## H abstraction from CH3OH* to give CH3O* and H* on Ru(10-15) bearing 1.8 PhEt per nm², 1.69 nm² cell, PhEt: ethylbenzene
harmonic transition-state theory on r2SCAN+rVV10//rev-vdW-DF2 results
remark: the same calculation in rev-vdW-DF2 missed its lab check on clean surfaces' barriers; any barrier to entering the layer is left out
log10 of the reaction probability per collision from the gas (300 °C, if the layer doesn't block it): 0.0

## elementary step AlH2(acac)* → AlH2* + acac* over the Ir(111) slab, acac: acetylacetonate
harmonic transition-state theory on optB88-vdW//rev-vdW-DF2 results
remark: the same calculation in rev-vdW-DF2 missed its lab check on barriers; the barrier may be far too high, as the path may not begin at the reactant's lowest pose
log10 of the reaction probability per collision from the gas (300 °C): 0.0

## the reaction Si3H8* → SiH3SiH2SiH2* + H* on Si-terminated tetragonal WSi2(112) precovered with 14.5 F per nm², 1.24 nm² cell
harmonic transition-state theory on optB88-vdW//rev-vdW-DF2 results
remark: the same calculation in rev-vdW-DF2 missed its lab check on clean surfaces' barriers; the layer has a lower arrangement that the search missed; the surface itself rearranges; counts from the reactant's rearranged layer; the top may be too high, as its layer is in a higher form than the reactant's; may include a further rebuilding of the surface
log10 of the reaction probability per collision from the gas (300 °C, if the layer doesn't block it): -15.0

## SiHCl3* dissociation to SiCl3* + H* on the (10-12) face of Si-terminated TaSi2 carrying 7.9 CH3 per nm², 1.53 nm² cell
harmonic transition-state theory on rev-vdW-DF2 results
remark: this method missed its lab check on clean surfaces' barriers; the layer has a lower arrangement that the search missed; the surface itself rearranges; the barrier may be too low, as DFT didn't follow the whole path; may be too fast, as any rise to the separated fragments isn't counted
log10 of the reaction probability per collision from the gas (300 °C, if the layer doesn't block it): -8.7

## reaction H2* → 2 H* on Si-terminated Mo3Si(110) precovered with 17.7 H per nm², 1.35 nm² cell
harmonic transition-state theory on RPBE//rev-vdW-DF2 results
remark: the layer rearranges into a higher form than its reference, and a lower one may exist; the search may have missed a lower arrangement of the layer
log10 of the reaction probability per collision from the gas (300 °C, if the layer doesn't block it): -6.8

## elementary step MoO2F2* → MoOF2* + O* on O-covered Mo(110) with 10.7 preadsorbed O atoms per nm², 1.12 nm² cell
harmonic transition-state theory on rev-vdW-DF2 results
remark: this method missed its lab check on clean surfaces' barriers; the layer has a lower arrangement that the search missed; the barrier may be far too high, as the path may not begin at the reactant's lowest pose; the layer rearranges into a higher form than its reference, and a lower one may exist
log10 of the reaction probability per collision from the gas (300 °C, if the layer doesn't block it): 0.0

## reaction Rh(cod)(Cp)* → Rh(cod)* + (Cp)* on Rh(211) precovered with 11.2 H per nm², 1.78 nm² cell, cod: 1,5-cyclooctadiene
harmonic transition-state theory on RPBE//rev-vdW-DF2 results
remark: the barrier may be too high, as the path starts above the reactants' lowest state; may be too fast, as any rise to the separated fragments isn't counted
log10 of the reaction probability per collision from the gas (300 °C, if the layer doesn't block it): -21.8

## reaction SiH2I2* → SiHI2* + H* on Si-terminated CoSi2(111) precovered with 2.7 Me-amd per nm², 1.49 nm² cell, Me-amd: N,N'-dimethylacetamidinate
harmonic transition-state theory on RPBE//rev-vdW-DF2 results
remark: the layer has a lower arrangement that the search missed; the barrier may be too low, as DFT didn't follow the whole path
log10 of the reaction probability per collision from the gas (300 °C, if the layer doesn't block it): -17.3

## dissociation of adsorbed MoOCl4 into MoOCl3* and Cl* on Si-terminated MoSi2(112) (tetragonal phase) bearing 6.5 CH3 per nm², 1.24 nm² cell
harmonic transition-state theory on rev-vdW-DF2 results
remark: this method missed its lab check on clean surfaces' barriers; the layer has a lower arrangement that the search missed; the barrier may be too high, as the path starts above the reactants' lowest state; the surface itself rearranges; the layer rearranges into a higher form than its reference, and a lower one may exist; may include a further rebuilding of the surface; any barrier to entering the layer is left out; may be too fast, as any rise to the separated fragments isn't counted
log10 of the reaction probability per collision from the gas (300 °C, if the layer doesn't block it): 0.0

## the reaction Cu(iPr-amd)* → Cu(CH3CH(CH2)NC(CH3)NCH(CH3)CH3)* + H* on Al-terminated θ-CuAl2(001) precovered with 16.4 H per nm², 1.83 nm² cell, iPr-amd: N,N'-diisopropylacetamidinate
harmonic transition-state theory on rev-vdW-DF2 results
remark: this method missed its lab check on clean surfaces' barriers; the surface itself rearranges; the layer rearranges into a higher form than its reference, and a lower one may exist; may include a further rebuilding of the surface; any barrier to entering the layer is left out; may be too fast, as any rise to the separated fragments isn't counted
log10 of the reaction probability per collision from the gas (300 °C, if the layer doesn't block it): 0.0

## RuCl2(CO)3_ad → RuCl2(CO)2_ad + CO_ad on H-precovered RuAl(100) (Al-term., 13.0 H_ad/nm²), 1.07 nm² cell
harmonic transition-state theory on rev-vdW-DF2 results
remark: this method missed its lab check on clean surfaces' barriers; the barrier may be too high, as the path starts above the reactants' lowest state; the layer rearranges into a higher form than its reference, and a lower one may exist; any barrier to entering the layer is left out; may be too fast, as any rise to the separated fragments isn't counted
log10 of the reaction probability per collision from the gas (300 °C, if the layer doesn't block it): 0.0

## the reaction Al(CH3)2Cl* → Al(CH3)2* + Cl* on Al-terminated γ-TiAl(110) precovered with 17.5 Al per nm², 1.37 nm² cell
harmonic transition-state theory on RPBE//rev-vdW-DF2 results
remark: may be too fast, as any rise to the separated fragments isn't counted
log10 of the reaction probability per collision from the gas (300 °C): -2.8